{"formula": "rutile tin(IV) oxide", "sg": "P4₂/mnm", "xc": "r²SCAN", "highest polar longitudinal frequency [cm-1]": 743}
{"formula": "In₂SbAs", "sg": "P4̄m2", "case": "temperature: 300 K", "xc": "r2SCAN+rVV10", "median free path (heat carriers) [nm]": 220, "median speed (heat carriers) [km/s]": 2.0, "median lifetime (heat carriers) [ps]": 100}